Simulation summary

With PBEsol, we obtain for In₂Ga₃As₄Sb (R3m) (+2% biaxial strain in the (0001) plane) an E_strain of 7.381 meV atom⁻¹ and a mean in-plane normal stress in the tension-positive convention of 2.200 GPa.
With rigid-ion Morse (force field), we obtain for lithium stannate (Cmmm) (+2.4% uniaxial strain along [100]) an E_strain of 4.814 meV atom⁻¹ and a longitudinal stress in uniaxial tension (+) or compression (−) of 5.931 GPa.
Calculations on SnGeSe₄ (C2/m) (-0.75% biaxial strain in the (100) plane) with PET-OMAD-S+D3(BJ) (machine-learned potential) (remark: doubtful: it relaxed to a cell whose proportions differ from the given one's by over 8%) yield an E_strain of 0.790 meV atom⁻¹ and a mean in-plane normal stress in the tension-positive convention of -0.718 GPa.
Calculations on In₂Ga₃P₄Sb (R3m) (+0.8% biaxial strain in the (0001) plane) with r2SCAN+D3(BJ)-ATM yield an E_strain of 1.463 meV atom⁻¹ and a mean in-plane normal stress in the tension-positive convention of 1.210 GPa.
With SevenNet-0 (machine-learned potential), we obtain for CdZn₃Te₄ (P4̄m2) (-1.6% biaxial strain in the (001) plane) an E_strain of 2.069 meV atom⁻¹ and a mean in-plane normal stress in the tension-positive convention of -0.672 GPa.
Calculations on NiCu₂ (I4/mmm) (-2.4% uniaxial strain along [110], other dimensions held) with MEAM (force field) yield an E_strain of 4.341 meV atom⁻¹ and a longitudinal stress in uniaxial tension (+) or compression (−) of -5.147 GPa.
Calculations on K₂Li₂PtO₄ (C2/m) (+0.5% uniaxial strain along [001]) with PBEsol yield an E_strain of 0.082 meV atom⁻¹ and a longitudinal stress in uniaxial tension (+) or compression (−) of 0.441 GPa.
Calculations on NiO₂F₂ (P1̄) (-1.2% uniaxial strain along [010]) with vdW-DF yield an E_strain of 0.354 meV atom⁻¹ and a longitudinal stress in uniaxial tension (+) or compression (−) of -0.800 GPa.
With MACE-MPA-0+D3(BJ) (machine-learned potential), we obtain for ZrS2 (R-3m) (+1% biaxial strain in the (0001) plane) an E_strain of 2.317 meV atom⁻¹ and a mean in-plane normal stress in the tension-positive convention of 1.612 GPa.
Calculations on Cu₂InGaS₄ (I4̄) (+1.8% shear strain between [001] and [110]) with r2SCAN+D3(BJ)-ATM yield an E_strain of 0.904 meV atom⁻¹ and a shear stress σs of 0.819 GPa.
With r2SCAN, we obtain for Ca2LaTaO6 (C2/m) (+3.38% shear strain between [100] and [010]) an E_strain of 0.920 meV atom⁻¹ and a shear stress σs of 0.612 GPa.
With MS1, we obtain for Ba₂SrCaO₄ (P2/m) (+1.8% shear strain between [100] and [010]) an E_strain of 0.824 meV atom⁻¹ and a shear stress σs of 0.790 GPa.
Calculations on MgHg₂Zn₃Te₆ (P3m1) (-3.6% uniaxial strain along [0001]) with r2SCAN yield an E_strain of 9.246 meV atom⁻¹ and a longitudinal stress in uniaxial tension (+) or compression (−) of -2.569 GPa.
With r2SCAN, we obtain for Al₅P₃As₂ (R3m) (-1.2% biaxial strain in the (0001) plane) an E_strain of 3.790 meV atom⁻¹ and a mean in-plane normal stress in the tension-positive convention of -2.388 GPa.
With PBEsol, we obtain for GaAl₂P₂As (P3m1) (+1% uniaxial strain along [11-20]) an E_strain of 0.749 meV atom⁻¹ and a longitudinal stress in uniaxial tension (+) or compression (−) of 1.178 GPa.
Calculations on GaAl₃P₂Sb₂ (P4̄m2) (-1% uniaxial strain along [001]) with r2SCAN yield an E_strain of 0.533 meV atom⁻¹ and a longitudinal stress in uniaxial tension (+) or compression (−) of -0.690 GPa.
With rVV10, we obtain for cinnabar (HgS) (P3221) (-1.6% biaxial strain in the (11-20) plane) an E_strain of 2.170 meV atom⁻¹ and a mean in-plane normal stress in the tension-positive convention of -0.890 GPa.
With r2SCAN, we obtain for InAl₂P₂As (I4̄m2) (-1.5% biaxial strain in the (110) plane) an E_strain of 3.892 meV atom⁻¹ and a mean in-plane normal stress in the tension-positive convention of -1.835 GPa.
Calculations on Si3GeTe4I4 (P1) (-0.75% biaxial strain in the (010) plane) with rVV10 yield an E_strain of 0.441 meV atom⁻¹ and a mean in-plane normal stress in the tension-positive convention of -0.269 GPa.
Calculations on RbCaSbI₆ (P312) (+0.75% biaxial strain in the (0001) plane) with r2SCAN+D4 yield an E_strain of 0.342 meV atom⁻¹ and a mean in-plane normal stress in the tension-positive convention of 0.162 GPa.
Calculations on Sn6STe5 (P-3m1) (-4.5% biaxial strain in the (10-10) plane, other dimensions held) with r2SCAN yield an E_strain of 46.64 meV atom⁻¹ and a mean in-plane normal stress in the tension-positive convention of -5.828 GPa.
Calculations on LiSn₂I₅ (C2) (+2% uniaxial strain along [100], other dimensions held) with r2SCAN yield an E_strain of 0.992 meV atom⁻¹ and a longitudinal stress in uniaxial tension (+) or compression (−) of 0.384 GPa.
Calculations on Li2TaBiO6 (R3) (+1% biaxial strain in the (0001) plane) with MS1 yield an E_strain of 1.163 meV atom⁻¹ and a mean in-plane normal stress in the tension-positive convention of 2.161 GPa.
Calculations on SnSi₃ (Cmcm) (-0.75% biaxial strain in the (100) plane) with SevenNet-l3i5 (machine-learned potential) yield an E_strain of 0.947 meV atom⁻¹ and a mean in-plane normal stress in the tension-positive convention of -0.852 GPa.
With r2SCAN, we obtain for Pb₄SSe₂Te (P4/mmm) (+1% biaxial strain in the (001) plane, other dimensions held) an E_strain of 2.481 meV atom⁻¹ and a mean in-plane normal stress in the tension-positive convention of 1.276 GPa.
With r2SCAN+rVV10, we obtain for SrTa₂S₅O (Cm) (+2% uniaxial strain along [001], other dimensions held) an E_strain of 1.518 meV atom⁻¹ and a longitudinal stress in uniaxial tension (+) or compression (−) of 1.096 GPa.
With BLYP, we obtain for rhombohedral KNbO3 (R3m) (+3% shear strain between [11-20] and [1-100]) an E_strain of 2.327 meV atom⁻¹ and a shear stress σs of 1.848 GPa.
Calculations on MgCd₂ZnO₄ (R3m) (+5.4% shear strain between [0001] and [11-20]) with LDA yield an E_strain of 1.882 meV atom⁻¹ and a shear stress σs of 0.823 GPa.
Calculations on B20 cobalt monosilicide (+1.5% uniaxial strain along [111]) with r2SCAN yield an E_strain of 2.432 meV atom⁻¹ and a longitudinal stress in uniaxial tension (+) or compression (−) of 4.862 GPa.
Calculations on Sc₂GaN₃ (I4/mmm) (+1% biaxial strain in the (001) plane) with MACE-MPA-0+D3(BJ) (machine-learned potential) yield an E_strain of 2.145 meV atom⁻¹ and a mean in-plane normal stress in the tension-positive convention of 3.115 GPa.
With LDA, we obtain for MgZn4Se5 (I-4m2) (-4.5% biaxial strain in the (001) plane, other dimensions held) an E_strain of 47.86 meV atom⁻¹ and a mean in-plane normal stress in the tension-positive convention of -8.402 GPa.
Calculations on 1T-titanium disulfide (+1.2% shear strain between [1-100] and [11-20]) with r2SCAN+rVV10 yield an E_strain of 0.540 meV atom⁻¹ and a shear stress σs of 0.737 GPa.